Calculated properties

| Compound | Symmetry | Case | Method | Remark | Result | experimental value |
|---|---|---|---|---|---|---|
| cobalt monogermanide(0 0 1) slab | Pnma | Ge-terminated, with Co beneath, from the bulk band edges | r²SCAN | - | IP 4.69 eV | - |
| alpha-quartz silicon(IV) oxide | - | vacancy-Zr pair (VSi–ZrSi) | r²SCAN | Zr_Si–v_Si can rearrange into a lower defect | trap level E_t − E_v (0/1−) 1.65 eV | - |
| gallium mononitride | - | O-Fe pair (ON–FeGa) | r²SCAN | - | E_b for Fe_Ga× + O_N• → (Fe_Ga–O_N)• (> 0 is attractive) 0.09 eV; E_b for Fe_Ga′ + O_N• → (Fe_Ga–O_N)× (> 0 is attractive) 0.89 eV | - |
| palladium | - | dilute Ca impurity | r²SCAN | it replaces Pd | heat of solution with respect to the pure elemental solute -1.83 eV; ΔH_soln (at solute saturation) 0.46 eV; volume change 6.9 Å³ per solute atom | - |
| CuPt-ordered GaAs0.5P0.5 | R3m | vacant As site (VAs) | DD-RSH-CAM | further charges may be stable | trap level E_t − E_v (1+/0) 0.79 eV; trap depth E_c − E_t (1+/0) 1.13 eV; trap level E_t − E_v (0/1−) 0.85 eV; trap depth E_c − E_t (0/1−) 1.07 eV; trap level E_t − E_v (1−/2−) 1.60 eV; trap depth E_c − E_t (1−/2−) 0.32 eV | - |
| W3P(1 0 1) slab | I-42m | terminated by 2 P, with W beneath and, on the other side, W-terminated, with W and W beneath | r²SCAN | - | mean specific surface energy 2.54 J/m²; mean tensile surface stress τ (in-plane average) 2.8 N/m | - |
| orthorhombic scandium tungstate | - | H interstitial defect (H_i), in the growth that favours it most | r2SCAN with HSE06 band edges | - | defect formation enthalpy with the Fermi energy at midgap 0.52 eV | - |
| Ti3TaC4(1 1 0) slab | Pm-3m | terminated by a half layer of Ti2C2, with TiTaC2 beneath | r²SCAN | - | γ_surf 2.78 J/m² | - |
| Ag2CdSnSe3S | Cm | vacant S site (VS), in the growth that favours it most | r2SCAN+rVV10 with HSE06 band edges | further charges may be stable | defect formation enthalpy with the Fermi energy at midgap 1.69 eV | - |
| HgGa4Sb4Te | R3m | N-for-Te substitution (NTe) | r2SCAN+rVV10 with HSE06 band edges | - | trap level E_t − E_v (0/1−) 0.02 eV; trap depth E_c − E_t (0/1−) 0.55 eV | - |
| Pt2SnS6 | C2/m | Cl-for-S substitution (ClS), site 4i at 0.33 0 0.9 | HSE | further charges may be stable | trap level E_t − E_v (1+/0) 1.35 eV; trap depth E_c − E_t (1+/0) 0.57 eV | - |
| brownmillerite-type Sr2In2O5 | - | Sn-for-In substitution (SnIn), site 4a at 0 0 0.49, in the growth that favours it most | r2SCAN with HSE06 band edges | - | defect formation enthalpy with the Fermi energy at midgap -0.86 eV | - |
| monoclinic double perovskite Sr2InNbO6 | - | H interstitial defect (H_i), in the growth that favours it most | r2SCAN with HSE06 band edges | further charges may be stable | E_form at the VBM (q = +1) -1.85 eV; E_form at the VBM (q = -1) 6.55 eV | - |
| CdSiAsP | I2_12_12_1 | In-for-Cd substitution (InCd) | HSE | - | trap level E_t − E_v (1+/0) 1.82 eV; trap depth E_c − E_t (1+/0) 0.03 eV | - |
| Hf4CuP | P4/mcc | Cu–Hf antisite pair, charge: 0 | r²SCAN | - | formation energy of a close antisite pair 2.53 eV | - |
| hexagonal lanthanum(III) oxide | P-3m1 | Fe-for-La substitution (FeLa), in the growth that favours it most | r2SCAN with HSE06 band edges | further charges may be stable | E_form at the VBM (q = -3) 14.05 eV | - |
| half-Heusler ZrCoBi(1 0 0) slab | - | terminated by a half layer of Co, with ZrBi beneath, from the bulk band edges | r²SCAN | - | electron affinity (EA) 2.97 eV | - |
| Si3N4 | - | Be migration by the interstitial mechanism, β-phase, charge +2 | HSE | this method missed its lab check | ΔE_m ([0 0 1] direction) 0.42 eV | - |
| ordered Hg0.25Cd0.75Te | P-43m | Cd vacancy hopping, ion charge: 2, path: the easiest | r2SCAN+rVV10 on a learned potential's paths | - | migration energy barrier 1.02 eV | - |
| A15 triniobium germanide | - | dilute As impurity | r²SCAN | it replaces Ge; with a chemical potential of -1.53 eV for the replaced atom | heat of solution with respect to the pure elemental solute -1.92 eV | - |
| copper germanium sulphide | Imm2 | dilute O-for-S substitution (OS) | r²SCAN | - | ΔH_soln (at solute saturation) 1.31 eV; volume change -1.3 Å³ per solute atom | - |
| CrAsO4 | Pnma | (110) surface, ending in O (out of 3 O) over 2 O (out of 3 O) and O | r2SCAN+U | - | shift of the outer O atoms toward the vacuum, relative to the slab midplane -0.34 Å | - |
| wurtzite AlN | P63mc | Zn on Al's site | PBE0 | - | trap level E_t − E_v (1+/0) 0.48 eV; trap level E_t − E_v (0/1−) 1.27 eV | AlN (wurtzite, P63mc): defect level above the valence band 740 meV (film, for Zn, acceptor, photoluminescence) |
| BaYAgSe3(0 0 1) slab | P2_1/m | Se-terminated, with YSe beneath | r2SCAN+rVV10 | - | shift of the outer Se atoms toward the vacuum, relative to the slab midplane 0.05 Å | - |
| K3PaSn2S6 | C2/m | Sn-on-K antisite defect (SnK), site 4g at 0 0.32 0 | r2SCAN+rVV10 with HSE06 band edges | further charges may be stable | zero-phonon line for hole capture in charge state 0 1.50 eV; Franck–Condon shift for hole capture at charge 0 0.43 eV; average phonon energy for hole capture in charge state 0 34 meV; lower bound on the Huang–Rhys factor S for hole capture in charge state 0 12.5; crossing-point barrier for nonradiative multiphonon hole capture by the center in charge state 0 0.67 eV; PL band maximum ħω_max for radiative capture of a VBM hole in charge state 0 1.07 eV | - |
| WTeSe | P6_3/mmc | chemically disordered alloy | r2SCAN+rVV10 | - | volume per atom 23.4 Å³/atom | - |
| C18H28Cl4N4O10S2Zn(0 1 0) slab | P-1 | terminated by 2 H (out of 3 H), with H (out of 3 H) and H beneath, from the bulk band edges | r2SCAN+rVV10 | - | IP 5.99 eV | - |
| La3NS3(0 0 1) slab | Pnma | terminated by a half layer of S, with S beneath | r²SCAN | - | position of filled surface states above the valence band edge 0.29 eV; scalar surface stress ½ Tr f (positive if tensile) -0.3 N/m | - |
| Yb2(C2O4)(HPO3)2·4H2O(1 0 0) slab | P-1 | terminated by OH (out of OH2), with H (out of OH2) and O beneath, from the bulk band edges | r²SCAN | - | electron affinity (EA) 6.54 eV | - |
| CaAl2SiO6 | Cc | B-for-Si substitution (BSi) | r2SCAN with HSE06 band edges | - | ZPL position for electron capture by a center of charge 0 5.40 eV; relaxation energy for electron capture in charge state 0 1.18 eV; mean energy of the phonons coupled to electron capture by a center of charge 0 80 meV; lower bound on the electron–phonon coupling strength (Huang–Rhys S) for electron capture at defect charge 0 14.7; classical ΔE_b for nonradiative electron capture at charge 0 3.77 eV; PL peak position for radiative electron capture by the 0 charge state 4.22 eV | - |
| ε-bismuth trioxide(0 1 0) slab | - | O-terminated, with Bi beneath, from the bulk band edges | HSE | - | electron affinity (EA) 3.90 eV | - |
| SrPd2Si2(0 0 1) slab | I4/mmm | terminated by a half layer of Sr, with Si beneath | r²SCAN | - | scalar surface stress ½ Tr f (positive if tensile) 0.5 N/m | - |